formula	space group	system	theory	remark	result
product complex of the gas-phase ligand exchange Cu(iPr-amd) + AlH3 → CuH + AlH2(iPr-amd)	-	singlet; iPr-amd: N,N'-diisopropylacetamidinate	PBE0-D3(BJ)//ωB97X-D3(BJ)	not checked against measurements	enthalpy at 298 K relative to the separated reactants -283.1 kJ/mol
bare Co(0001) surface	-	Mo atom (in Cl3MoO; bonded to O and 3 Cl, and to Co of the surface) of the adsorbed product of the step MoOCl4 → MoOCl3* + Cl*, adsorbed at an areal density of 1.19/nm²	r2SCAN on r2SCAN+rVV10 geometries	the product may have lower forms	Bader charge of Mo (ground state) 1.40 e; Bader charge of Mo (with the core hole, counting its charge) 1.02 e; local spin moment of Mo (ground state) -1.43 μB; local spin moment of Mo (with the core hole) -1.18 μB; adsorbate's gain of Bader electrons with the core hole (which overstates the charge transfer) 1.20
phosphosilicate glass (P/Si molar ratio 0.125, simulated as Si32P4O74)	-	one Kr atom, at the bottleneck of one simulation cell, within a ring of 11 Si, 1 P and 12 O, centered 2.07 Å from the nearest atom of the unperturbed glass, shortest contact Kr···O 2.65 Å	rev-vdW-DF2 on r2SCAN+rVV10 geometries	not checked against measurements; the glass is a bond-switching model	barrier to permeation (highest point of the easiest path through the glass, relative to the free gas) 1.52 eV; barrier to diffusion (highest point of the easiest path through the glass, relative to the lowest site) 1.82 eV
W	Im-3m, #229	freestanding 4.04 nm thick membrane with (110) surface orientation, made, 18 ML, T = 300 K, I ∥ [1-1-1]	RPBE on rescaled r2SCAN geometries	not checked against measurements	ballistic conductance per width (Fermi level shifted by -0.2 eV) 44.8 G₀/nm; ballistic conductance per width (Fermi level shifted by -0.1 eV) 45.1 G₀/nm; ballistic conductance per width (Fermi level shifted by +0.1 eV) 51.8 G₀/nm; ballistic conductance per width (Fermi level shifted by +0.2 eV) 57.4 G₀/nm
amorphous SiO2 with 4.1 OH/nm²	-	band of the rock of CH3 bonded to Si (the highest in wavenumber of 3 such; 2 modes per cell) at the reacting site after the step O-H* + SiMe3Cl → O-SiMe2Cl* + CH4, cell covering 1.5 square nanometres	r2SCAN+rVV10	not checked against measurements; one small patch, and a learned potential made the glass; the product may have lower forms	infrared intensity (per cell, field normal to the surface) 41 km/mol
gaseous BCl(CH3)2	-	-	ωB97X-D3(BJ)	-	dipole moment 1.70 D
a-InGaZnO4 (low density, 5.53 g/cc)	-	Ga atom (neighbours O at 1.76, 1.88, 1.88 and 1.90 Å; nearest metal Ga at 2.97 Å), non-defective cell, melt-quench realization 5	HSE06 ΔSCF on r2SCAN geometries	not checked against measurements; a learned potential made the glass	core-level Ga 2p binding-energy shift (relative to its element's mean in the defect-free film) -0.17 eV
m-HfO2(-111) surface with mixed hydroxylation, 2.3 bridging and 2.3 terminal OH per nm²	-	reaction O-MoF5* + H2O → O-MoF4(OH)* + HF (co-reactant's ligand exchange; following O-H* + MoF6 → O-MoF5* + HF; the grafted Mo is bonded to two O of the surface), cell cross-section 1.31 nm² parallel to the surface	transition-state theory on rev-vdW-DF2//r2SCAN+rVV10	r2SCAN+rVV10 missed its lab check on barriers; a higher saddle may lie on the way; the barrier may be largely the molecule's release from another site; the reference surface relaxed to a lower form	log10 of the rate of crossing the barrier in s⁻¹ (from the gas at 1 Torr, per free site, 300 °C) -3.0; log10 of the rate of crossing the barrier in s⁻¹ (from the gas at 1 Torr, per free site, 400 °C) -2.3; log10 of the rate constant of crossing the barrier in s⁻¹ (from the adsorbed state, 100 °C) -11.0; log10 of the rate constant of crossing the barrier in s⁻¹ (from the adsorbed state, 200 °C) -6.0; log10 of the rate constant of crossing the barrier in s⁻¹ (from the adsorbed state, 300 °C) -2.7; log10 of the rate constant of crossing the barrier in s⁻¹ (from the adsorbed state, 400 °C) -0.4
reaction MoO(Cp)* → MoO* + (Cp)* on Mo(110)	-	-	RPBE//rev-vdW-DF2	-	activation barrier from the adsorbed reactant 0.95 eV
Ru	P63/mmc	-	RPBE on rescaled r2SCAN geometries	not checked against measurements	bulk ballistic conductance per area at 300 K (along [10-10]) 1.38 ×10¹⁵ S/m²
neutral B atom interacting with a neutral Si atom in vacuum	-	lowest-lying state found, unrestricted orbitals	scalar-relativistic r2SCAN	-	net number of unpaired spins (1.5 Å apart) 3; net number of unpaired spins (1.6 Å apart) 3
gas-phase reaction ZrBr4 → ZrBr3 + Br	-	-	PBE0-D3(BJ)	not checked against measurements	reaction enthalpy at 298 K 405.1 kJ/mol; reaction entropy at 298 K and 1 bar 148 J/(mol K)
Ru(O)H + H⁺ + 2e⁻ channel in the electron ionization of gas-phase Ru(O)H2	-	-	CCSD(T)//ωB97X-D3(BJ)	not checked against measurements; some of this molecule's thresholds have a large triples correction	thermochemical threshold energy at 0 K 16.38 eV
sphalerite-structure AlN:In (16.7 at.% of cations)	-	zero stress, one Al40In8N48 special quasirandom structure (SQS)	HSE06 on r2SCAN+rVV10 geometries	this method missed its lab check	calculated band gap (counting any defect levels) 4.0 eV
dissociation step [Ir(OH)2(H2O)4]⁺ = [Ir(OH)3(H2O)3] + H⁺ (aqueous)	-	-	PBE0-D3(BJ)/SMD//B3LYP-D4 with no outer waters and a literature proton hydration energy	the same calculation in ωB97M-V/SMD missed its lab check; the method's mean absolute error on like measurements is 4.1 log units	pKa at 25 °C 6.9
single-layer GeS with the SnS-type structure	-	armchair strain: +2%, zigzag axis: fixed, ions relaxed, initial structure: polar	HSE06 on r2SCAN+rVV10 geometries	not checked against measurements	calculated band gap 2.5 eV
reaction [SnF(OH)3(H2O)2] (octahedral, singlet) → [SnF(OH)3(H2O)] (trigonal bipyramidal, singlet) in water	-	equation balanced using liquid H2O	r2SCAN-D4/SMD//B3LYP-D4 with no outer waters	not checked against measurements	standard Gibbs energy change at 25 °C 16.6 kJ/mol
gas-phase reaction BMeF2 → BMeF + F	-	-	ωB97M-V//PBE0-D3(BJ)	not checked against measurements	bond dissociation enthalpy at 298 K 722.3 kJ/mol; Gibbs energy of reaction at 298 K and 1 bar 679 kJ/mol; Gibbs energy of reaction at 500 K and 1 bar 650 kJ/mol; Gibbs energy of reaction at 700 K and 1 bar 620 kJ/mol
perovskite-phase KTaO3	-	(001) film at 0% biaxial strain, space group Pm-3m	LDA	not checked against measurements	strain energy relative to the stress-free cell 0.0 meV per formula unit; mean in-plane stress (positive if tensile) 0.0 GPa
ligand exchange between PtCl2(CO)2 and SiH3N(CH3)2 to give Pt(N(CH3)2)Cl(CO)2 and SiH3Cl in the gas phase	-	-	CCSD(T)//ωB97X-D3(BJ)	not checked against measurements	reaction enthalpy at 298 K 33.6 kJ/mol
surface decomposition of AlH2I* to AlHI* + H* on the Al termination of Al3Ti(110)	-	-	optB88-vdW//rev-vdW-DF2	the same calculation in rev-vdW-DF2 missed its lab check	activation barrier from the adsorbed reactant 0.43 eV; energy of the transition state relative to the gas-phase reactant -1.57 eV
Mn at the Rh/SiO2 coincidence phase boundary, (111) plane of Rh against the O-terminated (0001) plane of α-quartz SiO2	-	Γ = 1/0.81 atoms/nm², 13:4 interface supercell, twisted by 13.9°, SiO2 lattice strained -1.5% and -1.5%	r2SCAN	this method missed its lab check; an idealized interface, with no sites tried inside the SiO2; the host has moments that may be an artifact; the fracture surfaces are metastable; the bare oxygen-rich face may have a lower form	Rice-Wang change in the work of separation per solute atom (negative if embrittling) (solute on the Rh fracture surface) 0.20 eV; change in the work of separation per area (solute on the Rh fracture surface) 0.04 J/m²
2-atom Ru cluster on bare Si0.5Ge0.5(100), with buckled dimers (p(2×2))	-	best structure found, including reacted configurations	r2SCAN+rVV10	may include a change of the surface itself; an atom lies within the surface; it reacts with the surface, and a lower structure may well be missing	shortest Ru-Ru distance within the cluster 2.92 Å; shortest distance to a surface Si atom 2.22 Å; net Hirshfeld spin moment on the cluster 0.0 μB; adhesion energy against the free cluster frozen in this shape (positive if bound) 9.66 eV
Al	Fm-3m, #225	under uniaxial strain perpendicular to (111), in-plane lattice parameters fixed	RPBE	-	true tensile stress (at 1.2% tensile strain) 1.35 GPa; true tensile stress (at 3% tensile strain) 3.10 GPa; true tensile stress (at 6% tensile strain) 5.44 GPa; true tensile stress (at 9% tensile strain) 7.17 GPa; true tensile stress (at 12% tensile strain) 8.43 GPa; true tensile stress (at 15% tensile strain) 9.33 GPa
reaction 1/2 [Cu(iPr-amd)]2(g) + 3/2 [AlI3]2(g) + 11/2 H2(g) → CuAl2(s) + AlH2(iPr-amd)(g) + 9 HI(g)	-	iPr-amd: N,N'-diisopropylacetamidinate	optB88-vdW//rev-vdW-DF2	this method missed its lab check, putting depositions too far uphill	electronic reaction energy 8.62 eV; reaction free energy with each gas at 1 bar (200 °C) 6.18 eV; reaction free energy with each gas at 1 bar (300 °C) 5.74 eV; reaction free energy with each gas at 1 bar (400 °C) 5.31 eV
IrSi	Pnma, #62	randomly distributed O interstitials, 6.0 for every 100 atomic sites of the perfect crystal	PBEsol	-	shortest distance from O to the nearest O 3.36 Å; shortest distance from O to the nearest Ir 2.06 Å; shortest distance from O to the nearest Si 1.66 Å; shortest distance from Ir to the nearest Ir 2.66 Å; shortest distance from Ir to the nearest Si 2.23 Å; shortest distance from Si to the nearest Si 2.44 Å
Rh	Fm-3m, #225	sheared along [11-2] on (111) with all other stress components relaxed to a constant 2 GPa hydrostatic tension, stress and strain in excess of their hydrostatic values	RPBE	-	true shear stress (at 15.1% shear strain) 10.9 GPa; true shear stress (at 17.5% shear strain) 10.6 GPa; true shear stress (at 21% shear strain) 8.94 GPa
zinc blende GaN with Mg on 33.3% of the cation sites and Ta on 16.7% of the cation sites	-	stress-free, one quasi-random Ga24Mg16Ta8N48 cell	PBEsol	not checked against measurements	lattice constant a 4.626 Å
one Sr atom on suspended single-layer 1H-WS2 containing one W vacancy	-	-	r2SCAN+rVV10	not checked against measurements; leaving the opening costs more	barrier to pass through the sheet from where it lands 1.36 eV
Rh_Mo in free-standing monolayer 2H-MoTe2	-	-	HSE06	such values missed their lab check	transition level above valence band (+2/+1) -0.23 eV; transition level below conduction band (+2/+1) 1.80 eV; transition level relative to the vacuum level (+2/+1) -5.45 eV; transition level above valence band (+1/0) 0.37 eV; transition level below conduction band (+1/0) 1.20 eV; transition level relative to the vacuum level (+1/0) -4.85 eV
amorphous Al2O3 with 7.2 OH/nm²	-	MoO2Cl2 adsorbed on a full inhibitor layer of methanethiol (bound by MeSH + OH* → CH3S* + H2O; 4.5 per nm²), less one molecule per cell,, cell footprint 1.11 nm²	transition-state theory on r2SCAN+rVV10	not checked against measurements; one patch of a glass that a learned potential made; the slab has a lower form; with estimated vibrations	Arrhenius activation energy of molecular desorption (400 °C) 1.36 eV; log10 of the prefactor of molecular desorption in s⁻¹ (400 °C) 19.1; log10 of the rate constant of molecular desorption in s⁻¹ (250 °C) 6.0; log10 of the rate constant of molecular desorption in s⁻¹ (400 °C) 8.9; log10 of the rate constant of molecular desorption in s⁻¹ (550 °C) 10.7
gas-phase reaction Bi(vinyl)3 → Bi(vinyl)2 + vinyl	-	-	a collision-limit estimate on ωB97M(2)//PBE0-D3(BJ)	not checked against measurements	log10 of an upper bound on the high-pressure rate constant in s⁻¹ (200 °C) -7.1; log10 of an upper bound on the high-pressure rate constant in s⁻¹ (300 °C) -2.5; log10 of an upper bound on the high-pressure rate constant in s⁻¹ (400 °C) 0.7